Pd₂NiTa in Pmmn | r2SCAN | volume per atom 14.2 Å³/atom
BiInCo₂Nb₂ in I4̄2d | r2SCAN shifted to the HSE06 gap | index of refraction at 589 nm for light polarized perpendicular to the c-axis 7.90 | nc(589 nm) 8.10